Computed values

compound; space group; functional; calculated smallest direct gap [eV]; bandgap calculated with spin–orbit coupling (SOC) [eV]
AlTaO₄; Pbcn, No. 60; HSE06; 5.03; 4.97